Computed values

With PET-OMat-S (machine-learned potential), we obtain for Co2MnMoNi4 (P4/mmm, No. 123) (superlattice period 1 + 1) a formation enthalpy of -0.05 eV/atom.
With PBEsol, we obtain for CdPb2S2Se2Sn (Pm, No. 6) (superlattice period 3 + 3) a V/N of 24.9 A^3/atom.
With r2SCAN, we obtain for Mn2Co2SiGe (P-6m2) (1 + 1 superlattice) (remark: doubtful) an orbital part of the moment on the most strongly magnetic element of 0.005 Bohr magnetons.
Calculations on Ta4Pt4SiGe3 (Pm) with r2SCAN yield a calculated density of 15.34 g/cm^3, an average nearest-neighbor distance of 2.500 Å, a unit-cell parameter a of 6.518 Å, a b lattice parameter of 3.841 Å, a unit-cell parameter c of 7.568 Å and a β (conventional cell) of 90.39 degrees.
With r2SCAN, we obtain for Pd5Pt5Ru2 (Pmmm, No. 47) (superlattice period 1 + 1) a mean separation ⟨d⟩ between palladium and its 12 closest neighbors of 2.763 Å.
With r2SCAN+D3(BJ), we obtain for NbS4Ta (P-6m2, No. 187) (superlattice period 3 + 3) a calculated density of 5.795 g/cm^3, an average nearest-neighbor distance of 2.469 Å, a unit-cell parameter a of 3.326 Å, a unit-cell parameter c of 36.09 Å, a mean separation ⟨d⟩ between tantalum and its 6 closest neighbors of 2.468 Å and a mean separation ⟨d⟩ between niobium and its 6 closest neighbors of 2.470 Å.
Calculations on AgCdNaSe2 (P3m1, No. 156) with r2SCAN (remark: doubtful: the gap is so narrow that the bands may be inverted) yield a harmonic average of the effective mass of holes over crystal directions of 0.252 m0.
With r2SCAN, we obtain for Cu6GeSi (Pmm2, No. 25) (superlattice period 1 + 1) a mean separation ⟨d⟩ between silicon and its 12 closest neighbors of 2.556 Å.
Calculations on Ba2BiCuPtSb (P3m1, No. 156) (superlattice period 2 + 2) with PET-MAD-S 1.6 (machine-learned potential) yield a V/N of 30.4 A^3/atom.
With r2SCAN, we obtain for AlAs (P42/mnm) a formation enthalpy of -0.56 eV/atom. When AlAs (F-43m) is measured, the formation enthalpy is -116.3 kJ/mol (298.15 K).
With LDA, we obtain for a sheet of Ni2SnTe2 (two layers, turned 180°, Te over Sn) a density of states within about 0.2 eV of the Fermi energy of 0.620 states/eV per atom and an interlayer binding energy of the bilayer of 0.583 J m-2.
With PET-OMat-S (machine-learned potential), we obtain for AgCo2Cu2Ni (Cm, No. 8) (superlattice period 2 + 2) a bulk elastic modulus of 150 GPa.
With PET-OMat-S (machine-learned potential), we obtain for PdAu (Fd-3m) (2 + 2 superlattice) a V/N of 16.7 A^3/atom.
Calculations on CSc2 (P-3m1, No. 164) with HSE06 (remark: doubtful: it includes the strain energy of another functional's geometry) yield a formation enthalpy of -0.56 eV/atom.
With BLYP, we obtain for BiRu2Sb (Pmc21, No. 26) (superlattice period 1 + 1) a calculated bandgap energy of 0.00 eV.
Calculations on BrClIn2 (Pmmm, No. 47) (superlattice period 3 + 3) with PBEsol (remark: doubtful) yield a me* of 0.25 m0.
With HSE06, we obtain for B3C3W4 (C2/m, No. 12) (superlattice period 2 + 2) a formation enthalpy of 0.33 eV/atom.
Calculations on Au6NbTaZn4 (P4/mmm, No. 123) (superlattice period 1 + 1) with MACE-MPA-0 (machine-learned potential) yield a bulk elastic modulus of 133 GPa.
Calculations on K2SSeTl2 (Pmc21, No. 26) (superlattice period 1 + 1) with HSE06 yield a calculated bandgap energy of 1.82 eV.
With PBEsol+SOC, we obtain for FeMnP4W2 (P-3m1, No. 164) (superlattice period 1 + 1) a magnetic moment of 0.20 μB/atom.
With revPBE0, we obtain for Ge2O8SnZr (Cmmm, No. 65) (superlattice period 1 + 1) a calculated bandgap energy of 4.55 eV.
Calculations on HfV2MoN2 (Imm2) with r2SCAN yield a calculated bandgap energy of 0.00 eV.
With PBEsol, we obtain for ζ-C3Ta4 (R-3m, No. 166) a formation enthalpy of -0.70 eV/atom.
Calculations on B19 AuTi with r2SCAN yield a formation enthalpy of -0.48 eV/atom.